{"formula": "Mg3Ir2CuIn3", "sg": "P-62m", "case": "(10-10) surface, 13.2 Å film", "xc": "PET-MAD-S 1.6 (machine-learned potential)", "E_surf [J m-2]": 1.4}
{"formula": "CuInRhZr(110) surface", "sg": "#216", "case": "11.3 Å film", "xc": "r2SCAN+D3(BJ)", "E_surf [J m-2]": 1.9}